InP (F$\bar{4}$3m), ordered alloy formed by replacing 1 out of every 8 In atoms with C, neutral In$_{7}$CP$_{8}$ supercell, space group R3m, uniaxial tension along [111], all other stress components relaxed; DFT (r2SCAN) (remark: the cell distorts with no load, and only one orientation of that was followed); distance between the In-P neighbours that the load stretches most (at 12.5% tensile strain): 2.810 Å; distance between the In-P neighbours that the load stretches most (at 15% tensile strain): 2.900 Å; distance between the In-P neighbours that the load stretches most (at 16.7% tensile strain): 2.972 Å; distance between the In-P neighbours that the load stretches most (at 17.5% tensile strain): 3.023 Å; distance between the In-P neighbours that the load stretches most (at 18.1% tensile strain): 3.064 Å